DFT results

Measurements on AlAs (F-43m) find a smallest direct gap of 3.13 eV (Γ point).
Q: What does HSEsol give for cubic AlAs?
A: The calculated min. direct gap is 2.804 eV.

Task: estimate the PET-OMAD-S (machine-learned potential) result for the (11-20) facet of CaGe2 (space group P-3m1) (6.1 Å film).
Answer: surface formation energy 0.73 J m-2

Q: What does PBE+D3(BJ) give for a free-standing 2D crystal of HfTe2 (space group P-3m1) (2 layers)?
A: The average nearest-neighbour interatomic distance is 2.874 Å, the separation of the outermost nuclei along the surface normal is 10.21 Å and the mean interlayer distance is 6.617 Å.

Q: What does DFT-PBE give for Na3Li5Se4 (space group P-43m)?
A: The vt (polycrystal) is 1.944 km s⁻¹ and the Debye temperature from elastic constants is 233.6 K.

Q: What does HSE06@PBE give for a (11-20) slab of MgZnSe2 (about 8 Å thick, with Te for the outermost Se)?
A: The ionisation energy is 6.54 eV.

Task: estimate the PET-OMat-S (machine-learned potential) result for In4Ga4As4Bi3Sb (space group R3m).
Answer: Debye temperature from elastic constants 208.8 K

Q: What does PET-OMat-S (machine-learned potential) give for HfTa2W3C6 (space group Pm)?
A: The bulk modulus B0 is 313 GPa.

Q: What does PBE0@PBE give for the (010) surface of CdHgZnS3 (space group Imm2) (4.0 Å film)?
A: The E_vac − E_CBM is 3.18 eV.

Task: estimate the DFT-PBEsol result for SnGeSi4O12 (space group C2).
Answer: calculated Eg 3.57 eV

Task: estimate the r²SCAN+rVV10 result for Ge4O2SeTe (space group Pm).
Answer: density of electronic states g(E) within roughly 0.4 eV on either side of the Fermi level 0.042 states/eV per atom

Task: estimate the r²SCAN+D3(BJ) result for Au4Ag (space group Immm).
Answer: density of electronic states g(E) within roughly 0.2 eV on either side of the Fermi level 0.246 states/eV per atom

Task: estimate the DFT-r2SCAN result for Cl on the S site (Cl_S) (site 1 of 4) in Cd5S4Se (space group Cm) (1 in 12) (remark: doubtful: the moment doesn't fit the electron count, so bands are partly filled on this k-mesh).
Answer: calculated maximum gap around the Fermi energy 1.069 eV and calculated HOMO-LUMO gap 0.000 eV

Task: estimate the r²SCAN+rVV10 result for the (11-20) facet of Al2NP (space group P3m1) (8.7 Å film).
Answer: surface formation energy 0.52 J m-2

Q: What does DFT-HSE06 give for Sb on the Pb site (Sb_Pb) in a sheet of PbBr2 (6.25% Sb)?
A: The calculated maximum gap around the Fermi energy is 2.693 eV, the calculated HOMO-LUMO gap is 0.536 eV, the total magnetization of the cell is 1 μ_B and the max. atomic spin moment ms is 0.298 μ_B.

Task: estimate the r²SCAN+rVV10 result for a free-standing 2D crystal of V2MoO8 (space group Cm) (2 layers) (remark: doubtful).
Answer: E_vac − E_CBM 7.80 eV

Q: What does DFT-PBEsol give for Ti substituting for In in ScInO3 (space group R3c) (1 in 8)?
A: The unit cell dimension a is 5.397 Å, the c lattice constant is 14.38 Å, the mean distance between the dopant and its 6 nearest neighbours is 2.034 Å and the ΔV/V (per-atom volumes) is -0.841 %.